AlIn3 (P4/mmm) by optB86b-vdW => density of states within about 0.2 eV of the Fermi level 0.449 states/eV per atom, mean Fermi velocity 10.73 10⁵ m/s
PtNi3AuZn3 (P-4m2), -0.8% biaxial strain in the (100) plane by GGA-PBE => lattice constant c 7.491 Å, density 11.91 g/cm³, mean distance to the nearest neighbour 2.636 Å, shortest distance from Pt to its first shell of neighbours 2.653 Å, longest distance from Pt to its first shell of neighbours 2.693 Å, strain normal to the (100) plane 1.041 %
BaSrZrTiO6 (F-43m) by HSE => computed band gap 3.89 eV
Ti2CaBaO6 (Amm2), -1.5% equibiaxial strain in (001) by LDA => computed band gap 2.00 eV
Mo2Se2TeS, two-dimensional (2D) nanosheet, biaxial strain ε∥ = +3% by GGA-PBE => lowest optical phonon at the zone centre (negative if imaginary) 92.04 cm⁻¹
Pt4GeSi3 (Pm) by GGA-PBE => volume 15.8 Å³ per atom
MoCrN2 (P-3m1), P-3m1 ordering, 25% unlike pairs by MACE-MPA-0 (machine-learned potential) (remark: doubtful: the cells may differ in a second way, such as a distortion that only some of them made, so their differences needn't come from the stated change) => energy relative to the Cm order -36.30 meV/atom
ReSSe, two-dimensional (2D) nanosheet by GGA-PBEsol (remark: doubtful) => work function 4.32 eV
Al5Sb3As2 (I-4m2) by LDA => computed band gap 0.91 eV
Sc2Ge2Te5 (P-3m1), -0.8% equibiaxial strain in (10-10) by rev-vdW-DF2 => volume 28.2 Å³ per atom
gold by GGA-PBEsol => elastic constant C44 35.87 GPa [lab value: C44 42 GPa (cubic, single crystal, 296.5 K)]
In4NPAs2 (R3m), uniaxial strain ε = -1.5% along [0001] by LDA => volume 23.5 Å³ per atom